Calculated properties

According to PBEsol, AuCoSn2 (space group P3m1) has a heat of formation of -0.17 eV per atom. At the PBEsol level, orthorhombic WNb₂Hf₃N₆ (space group Cmmm) shows an atomic volume of 10.8 Å³ per atom.